First-principles data

According to r²SCAN, an O atom (bonded to 3 In and 1 Zn; 3.07 Å from the defect) at an O vacancy holding two H (charge 0; as two H on metals; the missing O was bonded to 3 In; nearest metals In at 1.8 Å, In at 2.3 Å, In at 2.4 Å, In at 3.1 Å and In at 3.3 Å) in amorphous oxide of In and Zn in the atomic ratio 5:1 (remark: such values missed their lab check; a learned potential made the glass) has an electric quadrupole coupling constant C_Q of the O-17 nucleus of 1.37 MHz and an EFG asymmetry parameter η of 0.85.
At the DD-PBE0 on r2SCAN geometries level, Au interstitial in hydrogenated amorphous silicon nitride (a-SiN:H, 20 at.% H) (charge +1, mean over cells) (remark: not checked against measurements; the glass is a bond-switching model; the guest binds to a flaw of the glass in some cells) shows a barrier to diffuse 10 Å from its lowest-energy site of 2.18 eV.
At the LAK on r2SCAN geometries level, an O atom (bonded to 2 In and 2 Zn; 2.70 Å from the defect) at an O vacancy with one H 2.8 Å away (charge -1; as H on metal; the missing O was bonded to 3 In; the metals nearest to the vacant site are In at 1.4 Å, Zn at 2.0 Å, Zn at 2.4 Å, In at 2.5 Å and Zn at 3.2 Å) in amorphous oxide of In and Zn in the atomic ratio 2:1 (remark: such values missed their lab check; a learned potential made the glass; the structure isn't a minimum in HSE06; it may ionize in a larger cell; metals trap two of the electrons, and in HSE06 such forms are almost never as stable as charge +1) shows an electric quadrupole coupling constant C_Q of the O-17 nucleus of -2.29 MHz.
At the r²SCAN level, C on the Al site (CAl) in w-aluminum nitride (net spin 1 μB at charge +2 and 0 μB at charge +1) (remark: one charge would lose its carrier to a band; this method missed its lab check) shows a trap level Et − Ev (+2/+1) of -0.12 eV and a trap depth Ec − Et (+2/+1) of 5.02 eV.
According to DD-PBE0 on HSE06 geometries, Tc on the Si site (TcSi) in 4H-silicon carbide (P63mc, hexagonal) (4H polytype, charge +1, spin 1, on the quasi-cubic site of Si, about C3v symmetry) has a total net spin on carbon atoms of 0.22 electrons, a total net spin on silicon atoms of 0.28 electrons and a total net spin on technetium atoms of 1.50 electrons.
According to PBE0-D3(BJ) on r2SCAN+rVV10 geometries, the reaction Si-H + HBr → Si-Br + H2 of one molecule with one Si-H bond in Si40C44H60 model of a-SiC:H at 42 at% H (at one 1.48 Å bond picked as typical, with the attacked Si bonded to 1 H, 1 C and 2 Si, and the leaving H to 1 Si) (remark: the glass is a bond-switching model; the highest of 2 saddles; a higher saddle may lie on the way) has a computed Γ-point band gap of the cell at the transition state of 2.91 eV.
According to HSE06 on r2SCAN geometries, InAlP2 (P-4m2) with 6.25% of the P sites occupied by Si (1.4×10²¹ cm⁻³) (ordered alloy, periodic array of neutral dopants, at the undoped r2SCAN lattice, no spin-orbit coupling) (remark: not checked against measurements; its carriers are neither clearly free nor bound; the valence band edge is ill-defined) has a computed mean energy of the in-gap dopant band (minority spin, VBM = 0) of 0.44 eV, a computed bottom of the in-gap minority-spin impurity band, measured from the valence band maximum of 0.33 eV, a computed in-gap IB maximum, E_max − Ev (minority spin) of 0.81 eV, a minority-spin in-gap impurity band filling of 0.0 %, a degree of localisation on Si of the minority-spin impurity band in the gap of 20 % and a percentage of the dopant-induced minority-spin band in the gap residing on the atoms next to silicon of 29 %.
According to r²SCAN, nickel germanide (NiGe) (Pnma, orthorhombic) (MnP-type structure, axes b < a < c, in tension along [010], other stresses relaxed) (remark: not checked against measurements) has an engineering strain at the peak of the tensile stress–strain curve of 11.9 %.
At the r2SCAN+rVV10//rev-vdW-DF2 level, Si3H8* → SiH3SiH2SiH2* + H* on Si-terminated Mo3Si(110) with 8.9 Si/nm² preadsorbed (1.35 nm² cell) (remark: not checked against measurements) shows a reaction energy with each species adsorbed separately of -1.10 eV.
At the r2SCAN on r2SCAN+rVV10 geometries level, Sc substituting for Al paired with an N vacancy at the 180° domain wall on (21-30) in wurtzite AlN (an IDB* with a kink every 2½ cells, whose step moves those kinks, charge +1, defect at (0.333, 0.667, 0) and (-0.333, 0.333, 0) of the non-polar parent's cell, one defect per 123 Å² of wall) (remark: not checked against measurements; uncorrected for its images' field, which can attract the wall) shows a ΔE_barrier for the DW to pass the defect, overall, easier direction of 1.864 eV and a highest overall energy barrier for domain-wall motion past the defect in the harder direction of 1.921 eV.
At the r2SCAN+rVV10 level, the reaction Si-O-H* + AlMe3 → Si-O-AlMe2* + CH4 (next cycle's ligand exchange; following O-H* + SiCl4 → O-SiCl3* + HCl and then O-SiCl3* + H2O → O-SiCl2(OH)* + HCl and then O-SiCl2(OH)* + H2O → O-SiCl(OH)2* + HCl and then O-SiCl(OH)2* + H2O → O-Si(OH)3* + HCl; the grafted Si is bonded to one O of the surface) on α-cristobalite SiO2(101) with a single-silanol surface concentration of 4.9 × 10¹⁴ cm⁻² (1.63 nm² cell) (remark: not checked against measurements) shows a reactant Ead (negative for exothermic adsorption) of -1.24 eV, an E(separated products) − E(separated reactants) of -2.15 eV, a ΔE_rxn (separated reactants → separated products, best site found) of -2.69 eV, a ΔE (separated reactants → adsorbed products, before desorption) of -2.28 eV and an energy of desorption of the volatile reaction product of 0.14 eV.
At the PBEsol (partly with r2SCAN force constants) + T-matrix and Boltzmann transport level, Ni on the Ga site (NiGa) in corundum-type gallium(III) oxide (charge -1, 2 unpaired electrons, no free-carrier scattering, 1e20 defects/cm³) (remark: the same calculation in r2SCAN missed its lab check on dopants that give free carriers; the defect's scattering is probably a little low; leaves out scattering by the defect's spin or reorientation) shows a mean phonon-defect scattering rate at 1.5 THz (force-constant perturbation only) of 0.11 ns⁻¹, a mean phonon-defect scattering rate at 2 THz (force-constant perturbation only) of 0.44 ns⁻¹, a mean phonon-defect scattering rate at 3 THz (force-constant perturbation only) of 3.6 ns⁻¹, a mean phonon-defect scattering rate at 4 THz (force-constant perturbation only) of 16 ns⁻¹, a mean phonon-defect scattering rate at 6 THz (force-constant perturbation only) of 12 ns⁻¹ and a mean phonon-defect scattering rate at 8 THz (force-constant perturbation only) of 31 ns⁻¹.
At the HISS level, a defect pair of a substitutional C atom and a substitutional N atom (CGe–NGe) in germanium-I (net spin 0 μB at charge -1 and 1 μB at charge -2, in a metastable form at charge -1) (remark: it has rearranged away from the named sites; one charge is never the lowest (negative U); this method missed its lab check) shows a trap level Et − Ev (-1/-2) of 0.56 eV and a trap depth Ec − Et (-1/-2) of 0.50 eV.
According to r²SCAN, a Zn atom (neighbours O at 1.95, 2.05, 2.12 and 2.42 Å; H at 1.74 Å; nearest metal Ga at 2.96 Å; 1.74 Å from the defect) at an O vacancy with one H 2.3 Å away (charge -1; as H on metal; the missing O was bonded to 2 Ga and 1 Zn; the metals nearest to the vacant site are Ga at 1.6 Å, Ga at 1.8 Å, Zn at 2.5 Å, Zn at 2.9 Å and Zn at 3.3 Å) in amorphous Ga-Zn oxide (Ga:Zn = 1:5) (remark: not checked against measurements; a learned potential made the glass; metals trap two of the electrons, and in HSE06 such forms are almost never as stable as charge +1; without the cell's charged background, about 0.2 eV higher per unit of positive charge; with the core hole its sign may differ) has an initial-state Zn 1s core-level binding energy shift relative to the Zn average in the defect-free film of 0.24 eV and a Zn 1s BE shift (initial state only, same atom, defective minus pristine) of -0.44 eV.
At the HSE06 on r2SCAN geometries level, a Zn atom (bonded to 4 O; 2.75 Å from the defect) at an O vacancy holding two H (charge +2; as one H on metal and a hydroxyl; the missing O was bonded to 3 In; nearest metals In at 1.9 Å, In at 2.3 Å, In at 2.7 Å, Zn at 3.3 Å and Zn at 3.4 Å) in amorphous oxide of In and Zn in the atomic ratio 1:1 (remark: such values missed their lab check; a learned potential made the glass; includes a lasting rearrangement of the glass) shows a ⁶⁷Zn quadrupole coupling C_Q (eQV_zz/h) of 24.2 MHz.
According to r2SCAN+rVV10//rev-vdW-DF2, solid Fe2(C4H14NSi2)4 (C4H14NSi2 has SMILES C[SiH](C)[N-][SiH](C)C) (molecular crystal, space group P-1, 1 formula unit per primitive cell) (remark: the same calculation in rev-vdW-DF2 missed its lab check on differences between like compounds; melting and decomposition are ignored; the crystal's bond lengths may be wrong, to judge by measurements) has a log₁₀[p_vap(25 °C)/Pa] of -8.7, a log₁₀[p_vap(150 °C)/Pa] of -0.3, a log₁₀[p_vap(200 °C)/Pa] of 1.9, a log₁₀[p_vap(250 °C)/Pa] of 3.7 and a T_sub at a vapor pressure of 1 Torr of 479 K.